Computed values

HSE06 hybrid DFT predicts that lanthanum at the aluminum position in α-aluminum oxide (charge +1, spin 1/2, about C1 symmetry, nucleus: Al with 6 O at 1.84 to 1.98 Å, 1.88 Å from the atom with the most spin) has a ²⁷Al nuclear quadrupole coupling constant (NQCC) of 1.44 MHz, a η<sub>Q</sub> of 0.75, a N↑ − N↓ in the atom's Voronoi cell of -0.005 electrons, a N<sub>s</sub>↑ − N<sub>s</sub>↓ in the atom's PAW sphere of -0.001 electrons, a p-orbital spin population in the atom's PAW sphere of -0.003 electrons and a d-orbital spin population in the atom's PAW sphere of -0.001 electrons.

transition-state theory on rev-vdW-DF2//r²SCAN+rVV10 gives the reaction Mo(C6H6)2 → C12H11Mo* + H* (by C-H scission) at a full inhibitor layer of (dimethylamino)trimethylsilane (bound by SiMe3(NMe2) → SiC5H14N* + ½ H2; 2.0 per nm²), less one molecule per cell, on clean (110) surface of tungsten (10 Pa gas pressure, 1.48 nm² cell) (remark: not checked against measurements; a structure isn't fully relaxed; assumes that the H is carried off; with estimated vibrations) a log10 of the net turnover frequency in s⁻¹ at 150 °C, neglecting competing reactions of 4.2, a log10 of the net turnover frequency in s⁻¹ at 250 °C, neglecting competing reactions of 4.2 and a log10 of the net turnover frequency in s⁻¹ at 350 °C, neglecting competing reactions of 4.1.

transition-state theory on HSE06-D3(BJ)//r²SCAN+rVV10 predicts that the reaction Si (adatom) + Al (top layer) → Si (top layer) + Al (adatom) (an adatom's exchange into the top layer) on clean AlN(10-10) (1.23 nm² cell) (remark: not checked against measurements) has a decadic logarithm of the kinetic constant for passing over the barrier, k in s⁻¹, at 1100 °C of 6.6, a decadic logarithm of the kinetic constant for passing over the barrier, k in s⁻¹, at 1350 °C of 7.5 and a decadic logarithm of the kinetic constant for passing over the barrier, k in s⁻¹, at 1600 °C of 8.2.

collision-limit rate theory on PW6B95-D3(BJ)//ωB97X-D3(BJ) gives the vapor-phase ligand metathesis of ScBr<sub>3</sub> with Si<sub>2</sub>H<sub>6</sub> giving ScHBr<sub>2</sub> and SiH<sub>3</sub>SiH<sub>2</sub>Br (remark: not checked against measurements; no saddle was found, and the real rate may be far lower) a log10 k<sub>∞</sub> at 100 °C (upper limit, k<sub>∞</sub> in cm³ molecule⁻¹ s⁻¹) of -27.5, a log10 k<sub>∞</sub> at 200 °C (upper limit, k<sub>∞</sub> in cm³ molecule⁻¹ s⁻¹) of -23.2, a log10 k<sub>∞</sub> at 300 °C (upper limit, k<sub>∞</sub> in cm³ molecule⁻¹ s⁻¹) of -20.5 and a log10 k<sub>∞</sub> at 400 °C (upper limit, k<sub>∞</sub> in cm³ molecule⁻¹ s⁻¹) of -18.5.

r2SCAN meta-GGA predicts that a Zn atom (bonded to 5 O at 1.99 to 2.23 Å) in amorphous InGaZnO_x (In/Ga/Zn molar ratio 1/2/1) (defect-free, melt-quenched sample 3) (remark: such values missed their lab check; a learned potential made the glass) has a ⁶⁷Zn quadrupolar coupling constant C_Q of 19.8 MHz and an asymmetry parameter η of the electric field gradient tensor of 0.58.

HSE06-D3(BJ)//r²SCAN+rVV10 with a ωB97M-V cluster correction predicts that the etch step Cl2(g) → Cl (held as an anion, near the surface but with no covalent bond to it) + Cl (on the site's own Si and its neighbour Ge), with the surface's Si-Ge parted (the first reaction of Cl2 near the Si-Si back bond of (*Ge)(*GeCl)(*Si)SiCl) on Si0.5Ge0.5(100)-(2×1), with one Cl on each dimer atom (1.22 nm² cell) (remark: r2SCAN+rVV10 missed its lab check on barriers; another bond may react more easily; one random arrangement of the alloy) has an E(TS) − E(adsorbed state) of 0.92 eV, a transition-state energy relative to the separated reactants of 0.74 eV, a reverse barrier of 0.53 eV and a maximum energy climb along the reaction path, from any state to a later one of 0.92 eV.

HSE06 hybrid DFT gives germanium at the nitrogen position in beta-silicon nitride (charge +2, spin 1/2, on the N site with 3 Si at a mean 1.73 Å, about C1 symmetry, nucleus: Si with 3 N at 1.70 to 1.71 Å and 1 Ge at 2.23 Å, 2.23 Å from the atom with the most spin) (remark: this charge is never the stable one; the isotropic part lacks core polarization) a ²⁹Si A-tensor principal component of least magnitude of -8.90 MHz, a ²⁹Si principal hyperfine coupling constant (intermediate in magnitude) of -9.46 MHz and a ²⁹Si A-tensor eigenvalue of greatest magnitude of -22.4 MHz.

r²SCAN+rVV10 + SOC gives C adatom on a freestanding 2H-MoTe<sub>2</sub> monolayer (remark: the same atoms are lower as another defect; such values missed their lab check) a (2+/+) level relative to the valence band maximum of -0.33 eV, a (2+/+) level's depth below the conduction band minimum of 1.37 eV, a position of the +2/+1 defect transition level relative to E<sub>vac</sub> of -5.28 eV, a (+/0) level relative to the valence band maximum of 0.29 eV, a (+/0) level's depth below the conduction band minimum of 0.75 eV and a position of the +1/0 defect transition level relative to E<sub>vac</sub> of -4.65 eV.

optB88-vdW//rev-vdW-DF2 predicts that the loss of one H atom from adsorbed CH<sub>3</sub>C(O)CHC(CH<sub>2</sub>)O to the Rh(111) surface, leaving CH<sub>2</sub>C(O)CHC(CH<sub>2</sub>)O* and H* (remark: not checked against measurements) has an energy of reaction with all species adsorbed separately of -0.29 eV.

HSE06 on r²SCAN geometries gives an O atom (bonded to 3 In and 1 Ga; 3.90 Å from the defect) at interstitial H (charge -1; as a hydroxyl; nearest metals Ga at 2.4 Å, In at 2.5 Å, In at 2.8 Å, In at 3.2 Å and Zn at 3.3 Å) in amorphous phase of InGaZnO<sub>4</sub> (3 K/ps quench) (remark: such values missed their lab check; a learned potential made the glass; it may ionize in a larger cell; metals trap two of the electrons, and in HSE06 such forms are almost never as stable as charge +1; includes a lasting rearrangement of the glass) a ¹⁷O quadrupole coupling C_Q (eQV_zz/h) of 2.94 MHz.

scalar-relativistic r²SCAN predicts that a neutral Hf atom interacting with a neutral W atom in vacuum (spin treatment: unrestricted, state: lowest found) has a ⟨S^2⟩ at 0.9 Å separation of 0.00, a ⟨S^2⟩ at 1 Å separation of 0.00, a ⟨S^2⟩ at 1.1 Å separation of 0.00, a ⟨S^2⟩ at 1.2 Å separation of 0.00, a ⟨S^2⟩ at 1.3 Å separation of 0.00 and a ⟨S^2⟩ at 1.4 Å separation of 0.00.

r²SCAN on r²SCAN+rVV10 geometries gives the reaction Si-O + H2O → Si-OH + H-O of one molecule with one Si-O bond in amorphous SiO2 (mean over 3 typical bonds) (remark: barely checked against measurements; a learned potential made the glass; probably about 0.2 eV too low, to judge by coupled cluster on molecules) a reaction barrier measured from the free molecule and the empty glass of 1.43 eV and a barrier height from the molecule's lowest-energy configuration adjacent to the bond of 1.69 eV.

r2SCAN meta-GGA gives an In atom (bonded to 6 O; 3.70 Å from the defect) at interstitial H (charge +1; as a hydroxyl; nearest metals In at 2.5 Å, In at 2.6 Å, In at 2.7 Å, In at 2.9 Å and In at 3.0 Å) in amorphous ternary oxide containing indium and zinc in a mole ratio of 5 to 1 (remark: not checked against measurements; a learned potential made the glass; without the cell's charged background, about 0.2 eV higher per unit of positive charge; with the core hole its sign may differ) an In 1s XPS binding energy shift (initial-state approximation) referenced to the mean of all In sites in the defect-free film of 0.26 eV and an initial-state In 1s core-level binding energy shift relative to the same atom in the defect-free structure of 0.11 eV.

r2SCAN meta-GGA gives an O atom (bonded to 2 In and 2 Ga; 2.82 Å from the defect) at an O vacancy holding one H (charge -1; as H on metal; the missing O was bonded to 3 In and 1 Zn; nearest metals In at 2.2 Å, In at 2.2 Å, Zn at 2.3 Å, In at 2.3 Å and Ga at 3.2 Å) in amorphous InGaZnO_x (In/Ga/Zn molar ratio 4/2/3) (remark: such values missed their lab check; a learned potential made the glass; it may ionize in a larger cell; metals trap two of the electrons, and in HSE06 such forms are almost never as stable as charge +1) a ¹⁷O quadrupole coupling C_Q (eQV_zz/h) of 1.52 MHz and an asymmetry parameter η of the electric field gradient tensor of 0.61.

optB88-vdW//PBE0-D3(BJ) gives the gas-phase reaction Hf(CH3O)(MeCp)2(CH3) → Hf(CH3O)(MeCp)(CH3) + MeCp (remark: not checked against measurements) a heat of reaction, ΔH, at 298 K of 370.2 kJ mol⁻¹.

TASK on r²SCAN geometries gives F-43m InP with [Te_P] = 1.2×10²¹ cm⁻³ (6.25% of P sites) (neutral dopant repeated periodically, cell clamped at the dopant-free r2SCAN+rVV10 lattice, SO coupling ignored) (remark: the same calculation in HSE06 missed its lab check; the sampled k-points may miss some valleys) an E<sub>F</sub> relative to the VB edge of 2.651 eV, a blue shift of the absorption edge of 0.951 eV, an optical effective mass of the conduction electrons of 0.304 m_0 and an ω<sub>p</sub> (unscreened) of 2.36 eV.

LAK on r²SCAN geometries gives a Zn atom (bonded to 4 O at 1.89 to 1.99 Å) in amorphous InGaZnO_x (In/Ga/Zn molar ratio 2/1/2) (defect-free, melt-quenched sample 4) (remark: such values missed their lab check; a learned potential made the glass) a ⁶⁷Zn quadrupolar coupling constant C_Q of 22.3 MHz.

rev-vdW-DF2 gives few-layer WSe<sub>2</sub> (N = 4, stacking order AbA BcB CbC AcA) (stacking order: bottom → top, anions: uppercase) (remark: not checked against measurements) an interlayer distance between the facing atomic planes of layers 1 and 2 from the bottom of 3.183 Å, an interlayer distance between the facing atomic planes of layers 2 and 3 from the bottom of 3.175 Å and an interlayer distance between the facing atomic planes of layers 3 and 4 from the bottom of 3.183 Å.

binary-encounter-Bethe (BEB) theory on Hartree-Fock orbitals with an ωB97M-V threshold predicts that gaseous ZrHCl (name: chlorohydridozirconium) (remark: not checked against measurements; Hartree-Fock's electronic state may differ from DFT's) has a total electron-impact ionization cross section Q<sub>ion</sub>(8 eV) of 0.164 Å², a total electron-impact ionization cross section Q<sub>ion</sub>(10 eV) of 0.614 Å², a total electron-impact ionization cross section Q<sub>ion</sub>(12 eV) of 1.23 Å², a total electron-impact ionization cross section Q<sub>ion</sub>(15 eV) of 2.80 Å², a total electron-impact ionization cross section Q<sub>ion</sub>(20 eV) of 5.08 Å² and a total electron-impact ionization cross section Q<sub>ion</sub>(30 eV) of 7.49 Å².

transition-state theory on RPBE//r²SCAN+rVV10 predicts that the reaction H2O(g) → OH* + H* (dissociative adsorption) at two bonded surface atoms (bare Ge and bare Ge) on otherwise H-covered Ge(110) (1.36 nm² cell) (remark: r2SCAN+rVV10 missed its lab check on barriers) has a log10(rate/s⁻¹) per free site from the gas at 1 Torr, 300 °C of -6.2, a log10(rate/s⁻¹) per free site from the gas at 1 Torr, 400 °C of -4.9 and a log10(rate/s⁻¹) per free site from the gas at 1 Torr, 500 °C of -4.0.

binary-encounter-Bethe (BEB) theory on Hartree-Fock orbitals with an ωB97M-V threshold predicts that gaseous SeS (name: selenium monosulfide) (remark: not checked against measurements) has an electron-impact ionisation rate coefficient for Maxwellian electrons at kT = 2 eV of 4e-16 m³/s, an electron-impact ionisation rate coefficient for Maxwellian electrons at kT = 3 eV of 2.8e-15 m³/s, an electron-impact ionisation rate coefficient for Maxwellian electrons at kT = 5 eV of 1.6e-14 m³/s and an electron-impact ionisation rate coefficient for Maxwellian electrons at kT = 10 eV of 6.8e-14 m³/s.

rev-vdW-DF2 gives solid Rh(C6H8)(C5H4Me) (C6H8 has SMILES C1=CCCC=C1) (molecular crystal, space group P21/c, 4 formula units per primitive cell, hypothetical packing copied from the Ir analogue) an average rhodium–carbon bond length of 2.191 Å, a shortest intermolecular carbon–hydrogen contact distance of 2.73 Å, a minimum intermolecular H–H distance of 2.29 Å, a minimum intermolecular C–C distance of 3.56 Å and a shortest intermolecular rhodium–carbon contact distance of 4.26 Å.

r²SCAN+rVV10 gives SiF4 adsorbed on bare Pt(111) (coverage 0.94 per nm², intact) an energy cost of deforming the surface to its adsorbed geometry of 0.00 eV, an adsorbate preparation energy of 0.00 eV, an interaction energy (E<sub>int</sub>) of the distorted fragments, adsorbate and surface of -0.35 eV, a non-local van der Waals contribution to the adsorption energy of -0.24 eV, a zero-point energy change upon adsorption (ΔZPE) of 0.01 eV and a maximum harmonic frequency of the adsorbate of 1021 cm^-1.

transition-state theory on ωB97M-V//r²SCAN+rVV10 gives the reaction [C4H4N]* + Hf(NMe2)4 → NMe2* + [C4H4N]Hf(NMe2)3 (Hf(NMe2)4 = tetrakis(dimethylamido)hafnium) at a full inhibitor layer of pyrrole (bound by pyrrole + OH* → C4H4N* + H2O; 3.3 per nm²), less one molecule per cell, on amorphous HfO2 with 6.7 OH per nm² (1.19 nm² cell, gas at 10 Pa) (remark: not checked against measurements; from a constrained structure, not a true saddle; one patch of a glass that a learned potential made; the products lie above the transition state; with estimated vibrations) a lg(k/s⁻¹) for the reaction starting from the adsorbed state, 250 °C of 0.3.

ωB97M-V//ωB97X-D3(BJ) predicts that gaseous AsH(NH2) (name: amidohydridoarsenic) has an As 4p contribution to the hole orbital after ionisation without geometry relaxation of 79 %, a N 2p contribution to the hole orbital after ionisation without geometry relaxation of 19 % and an rms radius of the orbital vacated by ionization without geometry relaxation of 1.6 Å.

transition-state theory on r²SCAN+rVV10 predicts that the reaction HfCp2Cl2 → Hf(C5H5)2Cl* + Cl* (HfCp2Cl2 = dichlorobis(cyclopentadienyl)hafnium) at a full inhibitor layer of butanethiol (bound by BuSH → C4H9S* + ½ H2; 5.7 per nm²) on clean (0001) surface of ruthenium (10 Pa gas pressure, 1.57 nm² cell) (remark: not checked against measurements; a surface atom is drawn up, over an unknown barrier; from a constrained structure, not a true saddle; the inhibitors move aside, over an unknown barrier; with estimated vibrations) has an Arrhenius parameter E<sub>a</sub> for the rate constant from the adsorbed state at 250 °C of 5.75 eV, a log10 of the pre-exponential factor for the reaction from the adsorbed state in s⁻¹ at 250 °C of 11.6, a lg(k/s⁻¹) for the reaction starting from the adsorbed state, 250 °C of -43.8 and a log10 of the reactive sticking coefficient at 250 °C of -57.1.

r²SCAN+rVV10//rev-vdW-DF2 gives the reaction acac* → CH3C(CH)O* + CH3CO* on Al-terminated RuAl(100) (acac: acetylacetonate) (remark: not checked against measurements) an energy of reaction with all species adsorbed separately of 0.48 eV.

ωB97M-V/SMD//B3LYP-D4 predicts that the transition state in the aqueous oxidation of the Si-H bond of Si(BH3⁻)(SiH3)(OH)-H (a cluster model of silicon with boron) by peracetic acid (3 further explicit waters, etchant at 1 mol/L, one-step oxidation; at this point: Si-O forms, H-O forms, Si-H breaks and O-O breaks) has a Si-H Wiberg bond order (bond to the leaving group) of 0.67, an IAO net charge q(Si) of the central atom of 0.85 e, an intrinsic atomic orbital (IAO) charge of the departing hydrogen of -0.12 e and a forming-bond Si–O Wiberg index of 0.07.

TASK predicts that an O vacancy with added NH near the interface of amorphous HfO2 on amorphous InGaZn4O7 (0.6 Å into the amorphous InGaZn4O7 from interface 1) (remark: one site in one model; a metastable level in HSE06; the glass itself may hold the carrier; the passivant doesn't stay bonded at the defect; the same calculation in HSE06 missed its lab check) has an E(+2/+1) − E<sub>V</sub>, with E<sub>V</sub> of amorphous InGaZn<sub>4</sub>O<sub>7</sub> of 0.40 eV.

HSE06 hybrid DFT predicts that oxygen vacancy (V_O) close to the interface between amorphous HfO<sub>2</sub> and amorphous InGa<sub>3</sub>Zn<sub>2</sub>O<sub>8</sub> (2.5 Å into the amorphous InGa3Zn2O8 from interface 1, total charge 0, reaction: the O vacancy + H2 → 2 H on its cations) (remark: one path at one site in one model; not checked against measurements) has an initial-state energy relative to the isolated neutral site and gas-phase H<sub>2</sub> of 0.48 eV, a ΔE<sub>TS</sub> vs. neutral site + H<sub>2</sub>(g) of 1.89 eV and a final-state energy relative to the isolated neutral site and gas-phase H<sub>2</sub> of 0.49 eV.

r²SCAN-D4/SMD//B3LYP-D4 with no outer waters gives the complexation of aqueous WO<sub>2</sub>(OH)<sub>2</sub>(H<sub>2</sub>O)<sub>2</sub> by C<sub>4</sub>H<sub>6</sub>O<sub>5</sub> to form WO(C<sub>4</sub>H<sub>4</sub>O<sub>5</sub>)(OH)<sub>2</sub> plus 3 H<sub>2</sub>O (ligand, in any protonation state: L-malate) (remark: not checked against measurements, and ωB97M-V/SMD's mean absolute error on binding constants is 8.1 log units) a logarithm of the equilibrium constant (log_10 K) at 25 °C of 6.5.

r²SCAN on r²SCAN+rVV10 geometries predicts that a Mo atom (in ClMoO2; bonded to 2 O and Cl, and to 3 O of the surface) of the adsorbed product of the step O-H* + MoO2Cl2 → O-MoO2Cl* + HCl on (010)-oriented β-Ga<sub>2</sub>O<sub>3</sub> with a hydroxylated surface (terminal OH: 5.8 × 10¹⁴ cm⁻², bridging OH: 5.8 × 10¹⁴ cm⁻²) (surface concentration Γ = 0.73 nm⁻²) (remark: the product may have lower forms; less sure, as electrons probably drifted into a level that the hole pulls down) has a Bader charge of Mo with the core hole (hole charge included) of 2.35 e and a Bader electron gain ΔN of the adsorbate in response to core ionization (overestimates the transferred charge) of 0.57.